First-principles data

| Compound | Case | Functional | Remark | Hirshfeld magnetic moment of Cr [μ_B] | Total spin moment M_tot [μ_B] |
|---|---|---|---|---|---|
| single Cr atom on Se-deficient freestanding monolayer 1T-HfSe2, with a closest pair of Se atoms removed from the top and bottom surfaces | saddle-point geometry for through-sheet diffusion | r2SCAN+rVV10 | the spin state depends on the k-mesh | 4.27 | 4 |